* amorphous multicomponent oxide with In, Ga and Zn cations in a mole ratio of 2:1:3, O atom (bonded to 1 In and 2 Ga; 3.04 Å from the defect) at an O vacancy (charge 0; the missing O was bonded to 1 Ga and 3 Zn; nearest metals Ga at 1.6 Å, Zn at 1.7 Å, Zn at 1.9 Å, Zn at 2.4 Å and Zn at 3.4 Å): HSE06 on r2SCAN geometries (remark: such values missed their lab check; a learned potential made the glass) quadrupole coupling C_Q of ¹⁷O 4.10 MHz